## Mg2IrIn (I-4m2)
r2SCAN results
resistivity times mean free path along worst axis: 16.0 ×10⁻¹⁶ Ω m²

## MgTi2In4 (I4/mmm)
r2SCAN results
log moment slope with log volume: 1.82
hydrostatic bulk modulus: 69.5 GPa

## ScTaRh2Bi2 (Pmn21)
r2SCAN results
mean electron effective mass: 0.94 m_e

## CaC12 (P6/mmm)
r2SCAN+rVV10 results
mean Bader basin volume (Ca): 16.1 Å³
mean Bader basin volume (C): 8.9 Å³

## Ba2Be2PuO6 (R-3m)
r2SCAN results
site moments (Pu): 3.54 μB

## BaIrSn2 (Cmcm)
r2SCAN results
field gradient Vzz (Ba): -11.6 ×10²¹ V/m²
field gradient's asymmetry (Ba): 0.78
quadrupole coupling size (Ba): 66.4 MHz
highest NQR line (Ba): 36.5 MHz
field gradient Vzz (Sn): 10.1 ×10²¹ V/m²
field gradient's asymmetry (Sn): 0.45

## K2Pu2I2Cl5 (I4/mmm)
HSE06 results
calculated band gap: 0.00 eV

## Ca3Zn2Si2 (C2/m)
r2SCAN results
resistivity times mean free path along worst axis: 63.0 ×10⁻¹⁶ Ω m²

## Li3PmBi2S6 (C2/m)
r2SCAN results
mean electron effective mass: 0.59 m_e

## Sr2NiAuP2 (P-6m2)
r2SCAN results
mean Bader basin volume (Sr): 18.4 Å³
mean Bader basin volume (Ni): 18.2 Å³
mean Bader basin volume (Au): 25.4 Å³
mean Bader basin volume (P): 24.7 Å³

## YMgZnIn (F-43m)
r2SCAN results
nearest neighbours (Mg–Zn): 3.06 Å
nearest neighbours (Y–In): 3.06 Å
nearest neighbours (Y–Zn): 3.06 Å

## CaIrGe2Si (I4mm)
r2SCAN results
plasma frequency: 4.50 eV
rms Fermi velocity: 6.66 ×10⁵ m/s
resistivity times mean free path: 17.1 ×10⁻¹⁶ Ω m²
lowest plasma frequency: 4.09 eV
highest plasma frequency: 5.22 eV
resistivity times mean free path along best axis: 12.3 ×10⁻¹⁶ Ω m²